Ni3YAs2 (P-3m1) was studied in DFT-r2SCAN, where its colour CIELAB (L*) equals 70, its colour CIELAB (a*) equals 3, its colour CIELAB (b*) equals 2 and its colour CIELAB (C*) equals 4.
Within DFT-r2SCAN, PuBa5N4H2 (Amm2) is found to have a formation energy of -0.8 eV per atom.
Within DFT-r2SCAN, GdKP4O12 (C2/c) is found to have a quadrupole coupling size (Gd) of 130 MHz and a highest NQR line (Gd) of 74.3 MHz.
Al5V4 (I4/mmm) was studied in DFT-r2SCAN, where its states at the Fermi level equals 0.42 per eV per atom.
Within DFT-r2SCAN, Mg2ScSbO6 (R3) is found to have an electron effective mass of 0.55 electron masses.
TlIrBr6 (C2/m) was studied in r²SCAN+rVV10 shifted to the HSE06 gap, where its refractive index at long wavelengths equals 2.44, its electronic permittivity equals 5.93, its refractive index at 589 nm equals 2.50, its birefringence at long wavelengths equals 0.696, its birefringence at 589 nm equals 2.338 and its onset of direct absorption at 1 per μm equals 1.72 eV.
Within DFT-r2SCAN, Zn2RuY (P21/m) is found to have a field gradient Vzz (Y) of 2.37 ×10²¹ V/m², a field gradient's asymmetry (Y) of 0.35, a field gradient Vzz (Ru) of 11.3 ×10²¹ V/m², a field gradient's asymmetry (Ru) of 0.36, a quadrupole coupling size (Ru) of 126 MHz and a highest NQR line (Ru) of 36.9 MHz.
Within DFT-r2SCAN, Ga6Mn2Zr3 (Pmmn) is found to have a states at the Fermi level per eV per atom of its element (Zr 4d) of 0.93, a states at the Fermi level per eV per atom of its element (Mn 3d) of 0.96, a states at the Fermi level per eV per atom of its element (Ga 4s) of 0.020 and a states at the Fermi level per eV per atom of its element (Ga 4p) of 0.20.